clean Ta(110), surface Ta atom (bonded to 10 Ta, and to O of the adsorbate; 0.1 Å above the adsorbate-free surface's top heavy atom; Ta-Ta 2.85 to 3.39 Å, Ta-adsorbate O 2.09 Å) beside intact adsorbed hexafluoroacetylacetone (enol), coverage 0.81 per nm²; r²SCAN ΔSCF on r²SCAN+rVV10 geometries (remark: its lab check passed, but had no case like this); core-level Ta 4f7/2 binding energy (from the Fermi level, calibrated to one measured line): 22.51 eV; core-level Ta 4f7/2 binding-energy shift (relative to the substrate's own line): 0.95 eV; initial-state part of the Ta 4f7/2 shift (relative to the substrate's own line): 1.02 eV; final-state (screening) part of the Ta 4f7/2 shift (relative to the substrate's own line): -0.07 eV